Task: estimate the DFT (r2SCAN) result for the (001) facet of TiTa2Nb6 (space group C2/m) (10.0 Å thick).
Answer: surface energy per unit area 2.70 J/m^2

Q: What does PBEsol+U give for Bi_La^0 (site 2 of 2) in La2BiFeO6 (space group R3) (simulation box of 30 atoms)?
A: The net spin magnetic moment per cell is 15 μ_B and the maximum site-projected spin moment is 4.336 μ_B.

Q: What does DFT-PBEsol give for Cs3Cd3SCl5Br3 (space group Cm) (two solute atoms far from each other)?
A: The pair interaction energy E_int (negative values indicate attraction) is -0.846 eV.

Task: estimate the DFT (r2SCAN) result for S_P (4-fold site) in tungsten diphosphide (space group Cmc2_1) (sublattice concentration 1/24).
Answer: lattice parameter a 3.185 Å, lattice constant b 11.17 Å, lattice constant c 4.985 Å, mean shortest interatomic distance from the doping site 2.156 Å and per-atom volume change ΔV/V0 -0.003 %

Task: estimate the DFT-PBEsol result for the (010) surface of Ba2SeTe (space group Pmmn) (10.2 Å film).
Answer: VBM depth below vacuum 4.18 eV

Task: estimate the DFT (r2SCAN) result for the (0001) facet of NbW2 (space group P-3m1) (11.0 Å thick).
Answer: density of electronic states g(E) within roughly 0.2 eV on either side of the Fermi level 0.846 states/eV per atom

Task: estimate the SOGGA11 result for CuAl7 (space group P4/mmm) (remark: doubtful).
Answer: density of electronic states g(E) within roughly 0.4 eV on either side of the Fermi level 0.349 states/eV per atom

Task: estimate the HSEsol result for V_Mg^0 (site 2 of 5) in Mg14AgIn (space group P4/mmm) (simulation box of 32 atoms).
Answer: density of electronic states g(E) within roughly 0.4 eV on either side of the Fermi level 0.392 states/eV per atom

Q: What does rVV10 give for a 2D slab of Bi4Sb2S2Te7 (space group P1) (2L)?
A: The average nearest-neighbor distance ⟨dNN⟩ is 3.014 Å, the thickness between the outermost atoms is 17.80 Å and the average interlayer spacing is 10.21 Å.

Task: estimate the DFT (r2SCAN) result for Sn_Sb (site 7 of 8) in In3AlSb4 (space group Cm) (sublattice concentration 1/16).
Answer: theoretical widest DOS gap near the Fermi level EF 0.224 eV and theoretical gap between the highest occupied and lowest unoccupied levels 0.000 eV

Task: estimate the DFT-PBEsol result for Mg3Pt7 (space group C2/m).
Answer: density of electronic states g(E) within roughly 0.2 eV on either side of the Fermi level 0.633 states/eV per atom, G_Hill 80.98 GPa, Young's modulus (Voigt–Reuss–Hill average) 213.2 GPa, Poisson's ratio νH in the Hill approximation 0.316, longitudinal sound velocity vl (polycrystalline) 4.364 km/s and vt (polycrystal) 2.262 km/s

Task: estimate the DFT (LDA) result for V_Te^0 (next to 3 Co and 2 Nb) in NbCo2Te3 (space group P2_1/m) (simulation box of 24 atoms).
Answer: density of electronic states g(E) within roughly 0.4 eV on either side of the Fermi level 0.945 states/eV per atom, near-EF spin polarization -35.32 %, net spin magnetic moment per cell 8.034 μ_B and maximum site-projected spin moment 1.224 μ_B